First-principles data

We ran r²SCAN+rVV10 on the band of the antisymmetric C-H stretch of CH3 bonded to C (2 modes per cell) at the reacting site after the step O-H* + ZnEt2 → O-ZnEt* + C2H6 on OH-covered monoclinic HfO2(-111) (2.3 terminal OH nm⁻², 2.3 bridging OH nm⁻²) (1.3 nm² supercell) (remark: the product may have lower forms) and found that its average bond length for the stretching mode is 1.097 Å and its axial component of the bond's Cartesian interatomic force constant is 28.6 eV/Å².

When the reaction O-H* + MoCl5 → O-MoCl4* + HCl at a full inhibitor layer of benzenethiol (bound by PhSH + OH* → C6H5S* + H2O; 2.7 per nm²) on a-Al2O3 with a surface OH coverage of 7.2 per nm² (surface cell area 1.11 nm², p = 10 Pa) is calculated with transition-state theory on optB88-vdW//r²SCAN+rVV10 (remark: not checked against measurements; from a constrained structure, not a true saddle; one patch of a glass that a learned potential made; the slab has a lower form; with estimated vibrations), the log10 k_fwd (k_fwd in s⁻¹, adsorbed reactant) at 400 °C is 0.4.

We ran DFT-r2SCAN on an In atom (bonded to 5 O; 3.96 Å from the defect) at interstitial H (charge -1; as a hydroxyl; nearest metals In at 2.4 Å, Ga at 2.5 Å, In at 2.5 Å, In at 2.7 Å and Ga at 3.0 Å) in non-crystalline In-Ga oxide of metal composition In:Ga = 1:1 (remark: such values missed their lab check, which had only other elements; a learned potential made the glass; metals trap two of the electrons, and in HSE06 such forms are almost never as stable as charge +1; includes a lasting rearrangement of the glass) and found that its quadrupole coupling constant C_Q of ¹¹⁵In is -353 MHz and its EFG tensor asymmetry is 0.83.

When O-site F in amorphous In-Zn mixed oxide ([In]:[Zn] = 1:2) (O site with O–Zn bonds of 1.86, 1.90 and 1.90 Å before defect formation, εF at the CBM, μ = ½E(F2) and ½E(O2)) is calculated with DD-PBE0 (remark: a learned potential made the glass; not checked against measurements; one site in one model), the E^f (q = +1) is -1.07 eV and the E^f (q = -1) is 0.73 eV.

When CH2CH2OH* dissociation to CH2CHOH* + H* at the (111) surface of platinum is calculated with optB88-vdW//rev-vdW-DF2 (remark: the same calculation in rev-vdW-DF2 missed its lab check), the activation energy from the adsorbed reactant is 0.51 eV.

We ran ωB97M-V//ωB97X-D3(BJ) on the breakup of the free MnO⁺ molecular ion into atomic manganese and O⁺ (remark: not checked against measurements; spin-contaminated) and found that its dissociation energy at 0 K is 8.80 eV.

When rutile TiO2 with 1 Al for Ti and 1 interstitial H in 8 formula units (lowest arrangement found, (110) film at -2% biaxial strain, space group P1, the ideal rutile cell's axes a ≤ b) is calculated with r²SCAN+rVV10 (remark: not checked against measurements; the cell is polar, so this may be a frozen ferroelectric's response; undoped rutile TiO2 comes out much too soft; includes local shifts around the defects), the P_ion (formal charges) is 14.1 μC/cm².

We ran HSE06-D3(BJ) on r²SCAN+rVV10 geometries on double-layer α-In2Se3 with an AcBbA lower layer (4-fold side up) and a BcCaB upper layer (4-fold side down) (with -2% biaxial strain applied, stacking notation starts at the bottom, capitals mark anions) (remark: not checked against measurements; a layer's own planes slip at some shifts, so it may keep its form only by symmetry) and found that its electrostatic potential difference (vacuum above minus vacuum below) is -5.2 mV.

When an O atom (bonded to 1 In, 1 Ga and 1 Zn; to 2 In, 1 Ga and 1 Zn without the defect; 3.10 Å from the defect) at an O vacancy holding two H (charge 0; as two H on metals; the missing O was bonded to 1 In, 1 Ga and 2 Zn; nearest metals Zn at 1.9 Å, Ga at 1.9 Å, Zn at 2.2 Å, In at 2.8 Å and Ga at 3.4 Å) in amorphous multicomponent oxide with In, Ga and Zn cations in a mole ratio of 3:1:2 is calculated with DFT-r2SCAN (remark: such values missed their lab check; a learned potential made the glass), the nuclear quadrupole coupling constant C_Q of ¹⁷O is 3.98 MHz and the EFG tensor asymmetry is 0.80.

We ran ωB97M-V//ωB97X-D3(BJ) on the gas-phase dissociative ionization e⁻ + MoCpMe(CO) → MoCpMe + CO⁺ + 2 e⁻ (remark: not checked against measurements; a ground state's spin is unsure) and found that its thermochemical reaction threshold ΔE(0 K) is 15.69 eV.

When 4H-SiC (P63mc) with Sb on 6.25% of the C sites (3.0×10²¹ cm⁻³) (periodic array of neutral dopants, site beside 4 Si (hexagonal), at the undoped r2SCAN lattice, site symmetry 3m, no spin-orbit coupling) is calculated with DFT-r2SCAN (remark: not checked against measurements; another form is close in energy, and other methods may prefer it; the valence band edge is ill-defined), the computed mean energy of the third-lowest majority-spin impurity band in the gap (above the valence band edge) is 1.64 eV, the computed bottom of the third-lowest majority-spin impurity band in the gap (above the valence band edge) is 1.42 eV, the computed top of the third-lowest majority-spin impurity band in the gap (above the valence band edge) is 2.00 eV, the filling of the third-lowest majority-spin impurity band in the gap is 86 %, the share on Sb of the third-lowest majority-spin impurity band in the gap is 24 % and the share on Sb's neighbors of the third-lowest majority-spin impurity band in the gap is 26 %.

When interstitial O2 in a-In2O3 (site: beside a void, form at q = 0: triplet O2, metal bonds: none on either O) is calculated with DFT-r2SCAN (remark: a learned potential made the glass; not checked against measurements, and a related check on crystals missed; one site in one model), the charge-state transition level (0/-) under the CBM is -0.52 eV.

We ran DFT-r2SCAN on an O atom (neighbours Ga at 1.79 Å (which has 3 O), Zn at 1.92 Å (4 O), In at 2.15 Å (5 O); 2.66 Å from the defect) at an O vacancy (charge +1; the missing O was bonded to 1 In and 2 Ga; nearest metals Ga at 1.9 Å, In at 2.2 Å, Ga at 2.6 Å, Zn at 3.2 Å and Zn at 3.3 Å) in amorphous InGaZnO4 of low density (4.75 g/cm³) (remark: not checked against measurements; a learned potential made the glass; this form is never the stable one in HSE06) and found that its ¹⁷O Fermi contact term is -55.4 MHz, its ¹⁷O HFC tensor principal value of least magnitude is -43.7 MHz, its intermediate-magnitude principal value of the ¹⁷O hyperfine tensor is -44.0 MHz and its oxygen-17 principal hyperfine parameter A of largest magnitude is -78.6 MHz.

We ran transition-state theory on rev-vdW-DF2//r²SCAN+rVV10 on the etch step (*O)2Si(OH)2 + HF(g) → (*O)SiF(OH)2 + *OH (HF breaking the Si-O back bond; once the site has reacted with 1 H2O) on amorphous SiO2 with 4.1 OH per nm² (at the Si that starts bonded to O at 1.61, O at 1.63, O at 1.63 and O at 1.63 Å, whose 1.63 Å bond breaks, 1.45 nm² cell) (remark: r2SCAN+rVV10 missed its lab check on barriers; one patch of a glass that a learned potential made; one site of one small amorphous model; the surface is metastable, as it has a lower form) and found that its log10 of the forward rate per vacant site (s⁻¹) from the gas at a reactant partial pressure of 1 Torr and 25 °C is -9.1, its log10 of the forward rate per vacant site (s⁻¹) from the gas at a reactant partial pressure of 1 Torr and 250 °C is -4.3, its log10 of the forward rate per vacant site (s⁻¹) from the gas at a reactant partial pressure of 1 Torr and 600 °C is -1.8, its log₁₀ of the surface reaction rate constant k (s⁻¹) from the adsorbed state at 25 °C is -8.3, its log₁₀ of the surface reaction rate constant k (s⁻¹) from the adsorbed state at 250 °C is 0.4 and its log₁₀ of the surface reaction rate constant k (s⁻¹) from the adsorbed state at 600 °C is 4.9.

When the reaction C5H7O2* + NH3 → Hacac + NH2* at a full inhibitor layer of acetylacetone (enol) (bound by Hacac → C5H7O2* + ½ H2; 2.7 per nm²) on Cu (111), bare (surface cell area 1.48 nm², p = 10 Pa) is calculated with transition-state theory on optB88-vdW//r²SCAN+rVV10 (remark: r2SCAN+rVV10 missed its lab check on layers' densities and losses; includes a rearrangement of the surface; other bonds change too), the base-10 logarithm of the per-site net rate in s⁻¹ at 150 °C, assuming no competing reactions is -3.9, the base-10 logarithm of the per-site net rate in s⁻¹ at 250 °C, assuming no competing reactions is -2.3, the base-10 logarithm of the per-site net rate in s⁻¹ at 350 °C, assuming no competing reactions is -1.6 and the base-10 logarithm of the per-site net rate in s⁻¹ at 450 °C, assuming no competing reactions is -1.1.

When an H atom (neighbours Ga at 1.64 Å (which has 4 O), Ga at 1.79 Å (4 O); nearest O at 2.51 and 2.60 Å) at an O vacancy holding two H (charge +2; as one H on metal and a hydroxyl; the missing O was bonded to 3 Ga; nearest metals Ga at 1.8 Å, Ga at 1.8 Å, Ga at 2.6 Å, Ga at 3.1 Å and Ga at 3.5 Å) in Ga2O3 (amorphous) is calculated with HSE06 on r²SCAN geometries (remark: such values missed their lab check, which had only other elements; a learned potential made the glass), the ²H QCC (C_Q) is 0.089 MHz and the EFG tensor asymmetry is 0.16.

When an adsorbate layer of (CH3)3CN on NbSi2(10-12) with Si termination (2.05 nm² surface supercell) is calculated with rev-vdW-DF2 (remark: the surface itself rearranges; may be far too high, as forms that rebuild the surface were set aside), the φ (coverage 4.4 nm⁻²) is 3.51 eV, the mean Bader partial charge summed over each adsorbate, at 4.4 adsorbates per square nanometer is -1.33 e, the φ (coverage 4.9 nm⁻²) is 3.58 eV and the mean Bader partial charge summed over each adsorbate, at 4.9 adsorbates per square nanometer is -1.31 e.

When the cleavage of the Si–N bond of the silicon nitride cluster model Si(NH2)F2-N(SiH3)2 by HF in aqueous solution (associative pathway, 3 additional explicit waters, etchant concentration 1 mol/L) is calculated with ωB97M-V/SMD//B3LYP-D4 (remark: this method missed its lab check), the relative electronic energy of the pre-reactive complex (separated reactants set to zero) is -24.0 kJ mol⁻¹, the electronic energy of the first transition structure (Si–F formation accompanied by 4 H transfers) measured from the reactants at infinite separation is -18.8 kJ mol⁻¹, the electronic energy of intermediate 1 (adduct) referenced to the infinitely separated reactants is -105.5 kJ mol⁻¹, the electronic energy of TS2 (Si–O bond formation) relative to separated reactants is -91.1 kJ mol⁻¹, the ΔE_elec of INT2 (adduct) vs. separated reactants is -123.0 kJ mol⁻¹ and the electronic energy of the third transition state (3 hydrogen transfers) with respect to the isolated reactants is -81.1 kJ mol⁻¹.

When the aqueous cleavage of the Sb-O bond of Sb(OH)2-OSb(OH)2 (a cluster model of the native oxide of a III-V compound of Sb) by acid hydrolysis with H3O⁺ (associative pathway, 3 additional explicit waters, etchant concentration 1 mol/L) is calculated with PBE0-D3(BJ)/SMD//B3LYP-D4 (remark: this method missed its lab check; probably too high, as the hydronium must stay beside the bond), the free energy of the product complex with respect to the isolated reactants at 25 °C is 17.3 kJ mol⁻¹.

When [100](001) slip in NiSi2 (nickel disilicide) [Fm-3m] (glide-plane interlayer distance 1.39 Å, biaxially compressed by 2% parallel to the slip plane) is calculated with PBEsol on r²SCAN geometries (remark: not checked against measurements), the unstable SFE with both in-plane and out-of-plane relaxation is 1577 mJ/m².

When the gas-phase reaction Al(dmap)(CH3)2 → Al(dmap)(CH3) + CH3 (dmap: 1-dimethylamino-2-propoxide) is calculated with ωB97M-V//PBE0-D3(BJ) (remark: not checked against measurements), the 298 K enthalpy of reaction is 378.2 kJ mol⁻¹.

When an Al atom (in AlCl2; bonded to 2 Cl, and to 3 Ru of the surface) of reacted AlCl3 (split into AlCl2 (on Ru) and Cl (on Ru)) on bare (0001)-oriented ruthenium surface (surface coverage 0.99 nm⁻²) is calculated with RPBE ΔSCF on r²SCAN+rVV10 geometries (remark: not checked against measurements; other products may be lower), the Al 2p3/2 CLS relative to Al coordinated to 3 Cl in an isolated AlCl3 molecule, with the pre-adsorption surface work function added is -4.53 eV.

When gaseous SiOF2⁻ (doublet, anion of: difluorooxosilicon) is calculated with ωB97X-D3(BJ), the mode 1 harmonic frequency (6 modes sorted low to high) is 303 cm^-1, the mode 2 harmonic frequency (6 modes sorted low to high) is 306 cm^-1, the mode 3 harmonic frequency (6 modes sorted low to high) is 409 cm^-1, the mode 4 harmonic frequency (6 modes sorted low to high) is 716 cm^-1, the mode 5 harmonic frequency (6 modes sorted low to high) is 758 cm^-1 and the mode 6 harmonic frequency (6 modes sorted low to high) is 1138 cm^-1.

We ran r²SCAN + spin-orbit coupling + Boltzmann transport on Zr2Al [I4/mcm] (remark: the same calculation in r2SCAN missed its lab check; the mean free path is too short for Boltzmann transport to be reliable) and found that its ρa(295 K), phonon-limited is 52.6 uOhm cm, its electron-phonon resistivity at 295 K along [001] is 31.9 uOhm cm and its direction-averaged phonon-limited resistivity at 295 K is 43.3 uOhm cm.